KSr7Ir4Ta4O24 in R3 / r²SCAN / volume per atom 13 Å^3/atom
BeAlGeN3 in Cmc21, B incorporated on the Ge sublattice (B_Ge) / r2SCAN, against HSE06's band edges / boron acceptor ionization energy 0.88 eV / distance of the deepest charge transition level from the closer band edge 0.88 eV